r2SCAN + T-matrix and Boltzmann transport run on wurtzite AlN, W_Al, q = +2, S = 1/2, no electron-phonon scattering, orientational average (remark: this method missed its lab check on dopants that give free carriers; the defect's scattering is probably a little low; leaves out scattering by the defect's spin or reorientation; the force constants are rough) finished: threshold defect concentration (lowering the lattice thermal conductivity at 300 K by 10%) = 1.2e+18 cm⁻³, threshold defect concentration (lowering the lattice thermal conductivity at 300 K by 50%) = 2.5e+19 cm⁻³
r2SCAN + T-matrix and Boltzmann transport run on 4H-SiC, Cl_i, 4H host, orientation-averaged, defect in the +1 charge state, scattering by free electrons and holes omitted (remark: this method missed its lab check on dopants that give free carriers; the defect's scattering is probably a little low) finished: threshold defect concentration (lowering the lattice thermal conductivity at 300 K by 10%) = 4.7e+18 cm⁻³, threshold defect concentration (lowering the lattice thermal conductivity at 300 K by 50%) = 9.4e+19 cm⁻³